First-principles data

compound	system	functional	remark	quadrupole coupling C_Q of ⁶⁷Zn [MHz]
low-density amorphous InGaZnO4 (5.53 g/cm³)	Zn atom (bonded to 4 O; 3.42 Å from the defect) at an O vacancy holding one H (charge +1; as H on metal; the missing O was bonded to 3 Ga and 1 Zn; nearest metals Ga at 2.1 Å, Zn at 2.2 Å, Ga at 2.4 Å, Ga at 2.5 Å and Ga at 3.1 Å)	LAK on r²SCAN geometries	such values missed their lab check; a learned potential made the glass; the structure isn't a minimum in HSE06	-26.7